Computed values

When tetrakis(dimethylamido)hafnium adsorbed on a full inhibitor layer of 1-octanethiol (bound by OctSH + OH* → C8H17S* + H2O; 4.2 per nm²), less one molecule per cell, on a-HfO2 slab with 6.7 surface OH per nm² (A = 1.19 nm² per cell) is calculated with optB88-vdW//r²SCAN+rVV10 (remark: not checked against measurements; one patch of a glass that a learned potential made), the energy of molecular adsorption, with negative values meaning bound is -1.07 eV.
We ran r²SCAN+rVV10 on the reaction [C2H3O2]* + CoCp(CO)2 → [C2H3O2]Co(C5H5)(CO)* + CO (CoCp(CO)2 = dicarbonyl(cyclopentadienyl)cobalt) at a full inhibitor layer of acetic acid (bound by AcOH → C2H3O2* + ½ H2; 7.6 per nm²) on bare Ru(0001) (1.57 nm² cell) (remark: not checked against measurements) and found that its reaction energy to the adsorbed products, relative to the separated reactants is 1.69 eV and its ΔE_r for non-interacting reactants going to non-interacting products is 1.79 eV.
We ran transition-state theory on rev-vdW-DF2//r²SCAN+rVV10 on the reaction MoCl5 → MoCl5* (between the inhibitors) at a full inhibitor layer of benzenethiol (bound by PhSH → C6H5S* + ½ H2; 2.8 per nm²) on bare TiN(100) (1.78 nm² cell, gas at 10 Pa) (remark: not checked against measurements; a lower path may exist; from a constrained structure, not a true saddle; the inhibitors move aside, over an unknown barrier; the product can fall back, so it assumes a further step that takes 1 s; the top may be a constrained point on the way into the layer; with estimated vibrations) and found that its log10(r_net / s⁻¹) per site at 250 °C, competing reactions neglected is -5.0, its log10(r_net / s⁻¹) per site at 400 °C, competing reactions neglected is -1.1 and its log10(r_net / s⁻¹) per site at 550 °C, competing reactions neglected is -1.5.
When the reaction RuCp2 → Ru(C5H5)* + C5H5* (RuCp2 = bis(cyclopentadienyl)ruthenium) on Mo(110)-(2×1)-O (0.5 ML, threefold hollow sites) (A = 1.12 nm² per cell) is calculated with RPBE//r²SCAN+rVV10 (remark: not checked against measurements), the reaction energy to the adsorbed products, relative to the separated reactants is 1.28 eV.
When the reaction Mo(CO)6 → Mo(CO)5* + CO on (101) face of α-cristobalite (SiO2) bearing 4.9 NH2 groups per square nanometer (at a gas pressure of 10 Pa, in a 1.63 nm² simulation cell) is calculated with transition-state theory on r²SCAN+rVV10 (remark: this method missed its lab check on sticking probabilities; the slab has a lower form; the surface is metastable, as it has a lower form), the log10(r_net / s⁻¹) per site at 150 °C, competing reactions neglected is -7.9, the log10(r_net / s⁻¹) per site at 250 °C, competing reactions neglected is -6.4, the log10(r_net / s⁻¹) per site at 350 °C, competing reactions neglected is -5.4 and the log10(r_net / s⁻¹) per site at 450 °C, competing reactions neglected is -4.6.
We ran transition-state theory on optB88-vdW//r²SCAN+rVV10 on tetrakis(ethylmethylamido)hafnium adsorbed on a full inhibitor layer of butanethiol (bound by BuSH → C4H9S* + ½ H2; 6.1 per nm²), less one molecule per cell, on pristine W(110) (A = 1.48 nm² per cell) (remark: not checked against measurements; the reference layer relaxed to a lower form; with estimated vibrations) and found that its log10 of the molecular desorption rate constant in s⁻¹ at 150 °C is 10.3 and its log10 of the molecular desorption rate constant in s⁻¹ at 250 °C is 12.2.
When the reaction Ru(EtCp)2 → Ru(EtCp)* + EtCp* (Ru(EtCp)2 = bis(ethylcyclopentadienyl)ruthenium) at a full inhibitor layer of butanoic acid (bound by nPrCOOH → C4H7O2* + ½ H2; 6.1 per nm²) on pristine Cu(111) (at a gas pressure of 10 Pa, in a 1.48 nm² simulation cell) is calculated with transition-state theory on r²SCAN+rVV10 (remark: not checked against measurements; a surface atom is drawn up, over an unknown barrier; from a constrained structure, not a true saddle; the final products' energy is unknown; the inhibitors move aside, over an unknown barrier; with estimated vibrations), the log10(r_net / s⁻¹) per site at 150 °C, competing reactions neglected is -48.1, the log10(r_net / s⁻¹) per site at 250 °C, competing reactions neglected is -39.0 and the log10(r_net / s⁻¹) per site at 350 °C, competing reactions neglected is -32.8.
We ran r²SCAN+rVV10 on the reaction C6H11O* + H2O → C6H12O + OH* at a full inhibitor layer of 3-hexyne (bound by hexyne + H* → C6H11*; 2.7 per nm²) on amorphous WO3 with 4.1 × 10¹⁴ OH/cm² (model of W native oxide) (A = 1.46 nm² per cell) (remark: this method missed its lab check on layers' densities and losses; one patch of a glass that a learned potential made) and found that its transition-state energy relative to the adsorbed state is 1.57 eV, its E_TS − E(separated reactants) is 1.12 eV, its reaction energy to the adsorbed products, relative to the separated reactants is 0.04 eV, its ΔE_r for non-interacting reactants going to non-interacting products is 0.48 eV and its energy cost of desorbing the volatile by-product is 0.44 eV.
We ran transition-state theory on rev-vdW-DF2//r²SCAN+rVV10 on the reaction C6H9* + H2 → hexyne + H* at a full inhibitor layer of 3-hexyne (bound by hexyne → C6H9* + ½ H2; 3.4 per nm²) on bare Co(0001) (1.47 nm² cell, gas at 10 Pa) (remark: r2SCAN+rVV10 missed its lab check on layers' densities and losses; a higher saddle may lie on the way; a lower path may exist) and found that its log10 of the rate constant from the adsorbed state in s⁻¹ at 250 °C is 11.7, its base-10 logarithm of the reverse rate coefficient in s⁻¹ at 250 °C is 9.6 and its log10 of the probability of reaction per gas-surface collision at 250 °C is -5.8.
We ran transition-state theory on rev-vdW-DF2//r²SCAN+rVV10 on bis(ethylcyclopentadienyl)ruthenium adsorbed on a full inhibitor layer of aniline (bound by aniline → C6H6N* + H*; 2.7 per nm²), less one molecule per cell, on bare NiSi(010), in the setting Pnma, whose b is the shortest axis (1.13 nm² cell, gas at 10 Pa) (remark: not checked against measurements; crowded by its periodic images; the slab has a lower form; with estimated vibrations) and found that its log₁₀ of the equilibrium fractional surface coverage of the undissociated molecule at 250 °C, reactions excluded is -4.1.
We ran r²SCAN+rVV10 on the reaction O-H* + MoO2Cl2 → O-MoO2Cl* + HCl at a full inhibitor layer of butylsilane (bound by SiH3(nBu) + H* → SiC4H11* + H2; 2.7 per nm²) on a-Al2O3 slab with 7.2 surface OH per nm² (A = 1.11 nm² per cell) (remark: not checked against measurements; one patch of a glass that a learned potential made; the slab has a lower form) and found that its E_TS − E(separated reactants) is -0.39 eV, its transition-state energy relative to the adsorbed state is 0.36 eV, its reaction energy to the adsorbed products, relative to the separated reactants is -0.74 eV and its ΔE_r for non-interacting reactants going to non-interacting products is -0.28 eV.
When the reaction N-H* + APTES → N-Si(OEt)2(C3H8N)* + EtOH (APTES = (3-aminopropyl)triethoxysilane) on amorphous Si3N4 surface with 4.3 NH2 nm⁻² and 4.3 NH nm⁻² (at a gas pressure of 10 Pa, in a 1.16 nm² simulation cell) is calculated with transition-state theory on r²SCAN+rVV10 (remark: this method missed its lab check on sticking probabilities; a higher saddle may lie on the way; an unconfirmed saddle; an upper limit; crowded by its periodic images; from a constrained structure, not a true saddle; its edge-sharing tetrahedra may be unusually reactive; one patch of a glass that a learned potential made; the slab has a lower form; with estimated vibrations), the log10 of the rate constant from the adsorbed state in s⁻¹ at 250 °C is -1.7.